At the PBE+U level, orthorhombic Ba4CoNbO8 (#65) shows a length of lattice vector a of 5.873 Å, a length of lattice vector b of 13.18 Å and a lattice constant c of 5.856 Å.
According to PBE, monoclinic W5Mo2 (#12) (-1.6% isotropic strain within the (010) plane) has a length of lattice vector a of 9.384 Å, a length of lattice vector b of 4.558 Å, a lattice constant c of 5.193 Å, a calculated density of 16.70 g/cc, a ⟨dNN⟩ of 2.706 Å and a smallest first-neighbour distance of molybdenum of 2.704 Å.